Computed values

Within r2SCAN+rVV10, the reaction C=C + HCl → C(Cl)-CH of one molecule with one C=C bond in hydrogenated amorphous carbon (a-C:H) with 36% H (modelled as C96H54) (at one 1.36 Å bond picked as typical, with the attacked C bonded to 3 C, and the double bond's other C to 3 C at angles of 117° and 117° to the bond, in the product) (remark: the glass is a bond-switching model) is found to have a Bader charge on the attacked C atom of 0.12 e, an atoms-in-molecules charge of the double bond's other C of 0.04 e, a partial charge (Bader) on the molecule's Cl of -0.27 e and a Bader effective charge of the H atom that undergoes transfer of 0.02 e.